Computed values

1. Tl$_{2}$Pu$_{2}$HfSe$_{6}$ in C2/m, #12: r²SCAN+rVV10 m$_{h}$ at 2° to [100] 0.29 m_0, hole effective mass along the b axis 0.98 m_0, effective hole mass along a direction tilted 2° from the normal to the a–b plane 16 m_0
2. Ba$_{2}$NbN$_{3}$ in Cmce, #64: DFT (r2SCAN) heat of formation -1.25 eV/atom
3. Ti$_{3}$SiC$_{2}$ MAX phase: DFT (r2SCAN) bulk elastic modulus 193 GPa; vs measured: bulk modulus 190 GPa
4. Na$_{2}$InCl$_{5}$ in Cmcm, #63: r²SCAN+rVV10 shifted to the HSE06 gap refractive index n$_{a}$ at 589 nm 1.67, b-axis refractive index at 589 nm 1.68, refractive index n$_{c}$ at 589 nm 1.71
5. Ca$_{3}$Pt$_{2}$ in R$\bar{3}$, #148: DFT (r2SCAN) ε′(633 nm) -3.1, imaginary dielectric function ε$_{2}$(633 nm) 12
6. alpha-CsSO$_{2}$F: DFT (r2SCAN) bulk modulus divided by modulus of rigidity 2.60, longitudinal speed of sound 2.67 km s⁻¹, speed of sound (transverse waves) 1.35 km s⁻¹, average speed of sound 1.51 km s⁻¹, θ$_{D}$ 163 K, κ$_{ph}$,min 0.39 W m-1 K-1
7. LaSn$_{4}$ in Imma, #74: DFT (r2SCAN) EFG V$_{zz}$ (La) 5.79 ×10²¹ V/m², quadrupole asymmetry parameter for lanthanum 0.53, abs(C$_{Q}$) for La 28.9 MHz, highest NQR transition frequency for La 6.00 MHz
8. Sc$_{3}$Pt$_{2}$Zn$_{9}$ in Immm, #71: DFT (r2SCAN) hyperbolic bandwidth 0.00 eV, average imaginary part of the interband relative permittivity (800–2500 nm) 47